Calculated properties

## InGaZnO4 in a low-density amorphous state at 5.24 g/cm³, O atom (neighbours Ga at 1.91 Å (which has 4 O), Zn at 1.95 Å (4 O), In at 2.17 Å (5 O)), undefected host, quenched structure no. 1, broadening width 1 eV, energies corrected to reproduce the experimental peak in ZnO
LAK with a full core hole on r2SCAN geometries results
remark: not checked against measurements; a learned potential made the glass
peak cross-section of the O K-edge absorption (1st of 3 peaks): 1.10 Mb
peak cross-section of the O K-edge absorption (2nd of 3 peaks): 0.66 Mb
peak cross-section of the O K-edge absorption (3rd of 3 peaks): 0.56 Mb